The reaction N2H4 → NH2* + NH2* (dissociative adsorption) on clean rhenium (0001) surface (1.05 nm² cell) was studied in r2SCAN+rVV10, where its N-N distance at the transition state (a bond that the reaction breaks) equals 1.87 Å and its lower bound on the transition state's imaginary frequency equals 490 cm-1.